r²SCAN with HSE06 band edges gives the v_Ca defect in CaS3O10 (P21/c) (growth conditions giving the lowest defect formation energy) (remark: further charges may be stable) a formation energy with Fermi level in mid gap of -0.60 eV.
r²SCAN with HSE06 band edges gives C on Al's site in Al5C3N (P63/mmc) (site 4f at 1/3 2/3 0.05, in the growth that favours it most) (remark: further charges may be stable) a formation energy with Fermi level in mid gap of 2.81 eV.
r²SCAN with HSE06 band edges gives the v_S defect in Li3BS3 (lithium orthothioborate) (Pnma) (4c position, (x, y, z) = (0.3, 0.25, 0.16), growth chemical potentials minimizing the defect's E_form) a formation energy with Fermi level in mid gap of 3.12 eV.
r²SCAN with HSE06 band edges gives the Dy_Ba defect in double perovskite Ba2DySbO6 (growth conditions giving the lowest defect formation energy) (remark: further charges may be stable) a formation energy with Fermi level in mid gap of 1.83 eV.
r²SCAN with HSE06 band edges predicts that the H_i defect in CsMgH3 (R-3m) (host decomposition products as atomic reservoirs) has a formation energy with Fermi level in mid gap of 0.81 eV.
r²SCAN+rVV10 with HSE06 band edges gives P on S's site in 2H-MoS2 (P63/mmc) (in the growth that favours it most) (remark: The perfect crystal gains by a distortion that a defect or a carrier set off in another calculation, so it is probably unstable at 0 K, and these numbers are for the undistorted form) a formation energy with Fermi level in mid gap of 0.68 eV.
r²SCAN with HSE06 band edges gives the C_Ga defect in OsGa3 (P42/mnm) (4c position, (x, y, z) = (0, 0.5, 0), growth chemical potentials minimizing the defect's E_form) a formation energy with Fermi level in mid gap of 2.64 eV.
r²SCAN+rVV10 with HSE06 band edges gives the Gd_Cu defect in Cu2ZnGeTe4 (I-4) (2c position, (x, y, z) = (0, 0.5, 0.25), growth chemical potentials minimizing the defect's E_form) (remark: further charges may be stable) a formation energy with Fermi level in mid gap of 2.18 eV.